Calculated properties

* Al2In3N3As2 [R3m, no. 160], at 1.5 GPa: DFT-HSE06 DOS within ~0.2 eV of E_F 0.056 states/eV per atom
* SnGaMg4 [P4/mmm, no. 123]: DFT-HSE06 DOS within ~0.2 eV of E_F 0.312 states/eV per atom
* Cu4RhTa [F-43m, no. 216]: r2SCAN+SOC DOS within ~0.2 eV of E_F 0.270 states/eV per atom
* HfAg2 [P6/mmm]: N12 DOS within ~0.2 eV of E_F 0.627 states/eV per atom, Fermi velocity averaged over the Fermi surface 5.168 10⁵ m/s, G_Hill 48.96 GPa, VRH Young's modulus 129.2 GPa, elastic constant C11 206.5 GPa, elastic constant C12 95.95 GPa
* Ni2AgGa2 [P-3m1]: DFT-PBEsol DOS within ~0.2 eV of E_F 0.463 states/eV per atom, G_Hill 30.79 GPa, VRH Young's modulus 85.88 GPa, elastic constant C11 180.2 GPa, elastic constant C12 126.9 GPa, elastic constant C13 86.16 GPa
* CrMo2VO6 [R3, no. 146], at 8 GPa: HSE12s DOS within ~0.2 eV of E_F 0.311 states/eV per atom
* Al2Ta [P6/mmm, no. 191]: LDA+SOC DOS within ~0.2 eV of E_F 0.668 states/eV per atom
* L12 Pd3Ti, -1.5% uniaxial strain along [111]: DFT-HSE06 DOS within ~0.2 eV of E_F 0.296 states/eV per atom, Fermi velocity averaged over the Fermi surface 3.199 10⁵ m/s, energy difference ΔE with respect to the unstrained lattice 3.186 meV atom⁻¹, uniaxial stress (tension positive) -4.617 GPa